Calculated properties

r2SCAN+SOC gives the Be2Zn3Se5(11-20) surface (R3m) (film 5.8 angstroms in thickness) (remark: doubtful: it includes the strain energy of another functional's geometry) a surface energy γ of 0.44 J m⁻².
rVV10 gives a nanosheet of CaOBr (C2/m) (1L) a directional harmonic mean hole mass ⟨1/mh*⟩⁻¹ of 0.797 m₀.